Calculated properties

the study of doping limits (r²SCAN, against HSE06's band edges) gives AgCu2SbS4 (I-42m) a n-type doping limit below the conduction-band bottom of 0.03 eV, a p-type doping limit above the valence-band top of -0.72 eV and a lower doping limit of -0.72 eV.

the study of doping limits (r²SCAN, against HSE06's band edges) gives BaCuFTe (P4/nmm, tetragonal) a n-type doping limit below the conduction-band bottom of 1.42 eV, a p-type doping limit above the valence-band top of -0.77 eV and a lower doping limit of -0.77 eV.

the study of doping limits (r²SCAN+rVV10, against HSE06's band edges) gives TiO2-II (Pbcn) a n-type doping limit below the conduction-band bottom of -0.25 eV and a p-type doping limit above the valence-band top of 1.52 eV.

the study of doping limits (r²SCAN, against HSE06's band edges) gives HgNd2O4 (C2/m, monoclinic) a n-type doping limit below the conduction-band bottom of 0.78 eV and a p-type doping limit above the valence-band top of 1.00 eV.

the study of doping limits (r²SCAN, against HSE06's band edges) predicts that CuGeLa3S7 (P63, hexagonal) has a n-type doping limit below the conduction-band bottom of 0.571 eV and a p-type doping limit above the valence-band top of 0.03 eV.

the study of doping limits (r²SCAN, against HSE06's band edges) predicts that Cu2CdSnTe2S2 (Fmm2) has a n-type doping limit below the conduction-band bottom of 0.07 eV, a p-type doping limit above the valence-band top of -0.05 eV and a lower doping limit of -0.05 eV.

the study of doping limits (r²SCAN+rVV10, against HSE06's band edges) predicts that B2C2Ca (I4/mcm, tetragonal) has a n-type doping limit below the conduction-band bottom of -1.88 eV, a p-type doping limit above the valence-band top of -0.25 eV and a higher doping limit of -0.25 eV.

the study of doping limits (r²SCAN, against HSE06's band edges) predicts that GaN2Y (Pna21, orthorhombic) has a n-type doping limit below the conduction-band bottom of 0.04 eV and a p-type doping limit above the valence-band top of 0.85 eV.